DFT results

As measured, bulk MgTe (phase not stated) has a band gap of 3.49 eV. Calculations on a sheet of MgTe (space group R-3m) (4 layers) with HSE06+D3 yield a calculated bandgap of 3.04 eV.
Calculations on La6RhSn2 (space group P-62m) with r2SCAN meta-GGA yield a calculated bandgap of 0.00 eV.
With HSE06 hybrid DFT, we obtain for a (1 1 0)-oriented Pd4RuTi3 surface (space group P4/mmm) (11.2 Å thick film) a calculated bandgap of 0.00 eV.
With MVS, we obtain for PbCa2Br6 (space group P-31m) a calculated bandgap of 4.39 eV.
With rev-vdW-DF2, we obtain for a (0 0 1)-oriented Ir4LaB4 surface (space group P42/n) (4.0 Å thick film) a calculated bandgap of 0.00 eV.
Calculations on a thin film exposing the (11-20) face of TlK (~11 Å thick, outermost Tl replaced by Ga) with GGA-PBEsol yield a calculated bandgap of 0.00 eV.
Calculations on barite-type TlO4Cl with HSE06 hybrid DFT yield a calculated bandgap of 6.27 eV.
With GGA-PBEsol, we obtain for a (100) film of Y2Ni2Sn (about 7 Å thick (on the ordered crystal's own axes), with Cu for the outermost Ni) a calculated bandgap of 0.00 eV.
Calculations on the (100) surface of CaMg2Cu4 (space group I4/mmm) (13.1 Å film) with HSE06 hybrid DFT yield a calculated bandgap of 0.00 eV.
Calculations on a (1 1 0)-oriented Ga3ZnCo4 surface (space group P4/mmm) (8.0 Å thick film) with HISS yield a calculated bandgap of 0.00 eV.
Calculations on Ba2Ir2Al7In (space group P2/m) with HISS yield a calculated bandgap of 0.00 eV.
Calculations on a (0 1 0)-oriented InCu2Pt3 surface (space group Cmmm) (6.0 Å thick film) with r2SCAN meta-GGA yield a calculated bandgap of 0.00 eV.
With HSE06 hybrid DFT, we obtain for the (010) surface of K2Li3Br5 (space group C2/m) (4.2 Å film) a calculated bandgap of 5.65 eV.
Calculations on a (1 1 0)-oriented AuPdYMg surface (space group F-43m) (7.2 Å thick film) with HSE06 hybrid DFT yield a calculated bandgap of 0.00 eV.
Calculations on Pb2TeS (space group Pmmm) with rev-vdW-DF2 yield a calculated bandgap of 0.23 eV.
With GGA-PBEsol, we obtain for a (0 1 0)-oriented Hf3P surface (space group Cmcm) (10.2 Å thick film) a calculated bandgap of 0.00 eV.